Simulation summary

r²SCAN, from the optical spectrum gives Sc₂Co₃Si₅ (C2/c) a plasma energy of the free electrons of 1.84 eV.